Computed values

Crystal	Case	Method	Remark	Reaction energy (electronic) [eV]	Free energy change of the reaction at 200 °C, 1 bar of each gas [eV]	Free energy change of the reaction at 300 °C, 1 bar of each gas [eV]	Free energy change of the reaction at 400 °C, 1 bar of each gas [eV]
reaction Mo((CH3)3CN)2(N(CH3)2)2(g) → Mo(s) + 2 CH3C(CH2)CH3(g) + 2 CH3NCH2(g) + 2 H2(g) + N2(g)	-	rev-vdW-DF2	this method missed its lab check, putting depositions too far uphill	3.97	-1.03	-1.92	-2.80
reaction RhH(PF3)4(g) + 9/4 O2(g) → Rh(s) + 4 POF3(g) + 1/2 H2O(g)	-	r2SCAN+rVV10//rev-vdW-DF2	this method missed its lab check, putting depositions too far uphill	-10.97	-11.51	-11.64	-11.75
reaction Ru(acac)2(CO)2(g) → Ru(s) + Hacac(g) + 3 CH2CO(g) + CO(g)	Hacac: acetylacetone (enol), acac: acetylacetonate	RPBE//rev-vdW-DF2	this method missed its lab check, putting depositions too far uphill	4.22	0.59	-0.08	-0.74
the reaction 2 Ni(CH2CHCH2)Cp(g) + SiH4(g) → Ni2Si(s) + 2 CpH(g) + 2 CH3CHCH2(g)	-	rev-vdW-DF2	this method missed its lab check, putting depositions too far uphill	-3.78	-4.39	-4.57	-4.74
reaction Ni(PF3)4(g) + AlH3(N(CH3)3)(g) → NiAl(s) + N(CH3)3(g) + 4 PF3(g) + 3/2 H2(g)	-	RPBE//rev-vdW-DF2	this method missed its lab check, putting depositions too far uphill	-0.03	-3.43	-4.07	-4.70
the reaction Ir(acac)(CO)2(g) + 12 O3(g) → Ir(s) + 7 CO2(g) + 3/2 H2(g) + 12 O2(g) + 2 H2O(g)	acac: acetylacetonate	optB88-vdW//rev-vdW-DF2	this method missed its lab check, putting depositions too far uphill	-41.20	-47.47	-48.76	-50.02
reaction 6 Mo(s) + AlH3(N(CH3)3)(g) → 3 Mo2C(s) + AlN(s) + 6 H2(g)	-	RPBE//rev-vdW-DF2	this method missed its lab check, putting depositions too far uphill	-2.32	-6.00	-6.54	-7.11
reaction 3/2 [RhCl(CO)2]2(g) + 11/4 Si2H6(g) → Rh3Si4(s) + 3/2 SiCl2(g) + 6 CO(g) + 33/4 H2(g)	-	rev-vdW-DF2	this method missed its lab check, putting depositions too far uphill	-1.46	-8.81	-10.18	-11.55
reaction Ni(dmap)2(g) + SiHCl3(g) + H2(g) → NiSi(s) + CH3N(CH3)CH2C(CH3)O(g) + CH3CHCH2(g) + CH3NCH2(g) + 3 HCl(g) + H2O(g)	dmap: 1-dimethylamino-2-propoxide	r2SCAN+rVV10//rev-vdW-DF2	this method missed its lab check, putting depositions too far uphill	3.33	-0.48	-1.21	-1.94
reaction 2 Al(CH3CH(CH2)CH3)3(g) + Ir(C2H4)2Cp(g) → IrAl(s) + AlCp(g) + 6 CH3C(CH2)CH3(g) + 2 C2H4(g) + 3 H2(g)	-	r2SCAN+rVV10//rev-vdW-DF2	this method missed its lab check, putting depositions too far uphill	3.67	-3.70	-5.02	-6.35
the reaction Ti(N(CH3)2)2Cl2(g) + 13 AlH(CH3)2(g) → Al3Ti(s) + 2 Al(N(CH3)2)(CH3)2(g) + 6 Al(CH3)3(g) + 2 Al(CH3)2Cl(g) + 13/2 H2(g)	-	RPBE//rev-vdW-DF2	this method missed its lab check, putting depositions too far uphill	-6.29	-6.07	-6.09	-6.11
reaction 2 WOF4(g) + 3 SiHCl3(g) + 3 H2(g) → W(s) + WO2F2(g) + 3 SiF2(g) + 9 HCl(g)	-	optB88-vdW//rev-vdW-DF2	this method missed its lab check, putting depositions too far uphill	7.77	3.82	3.03	2.26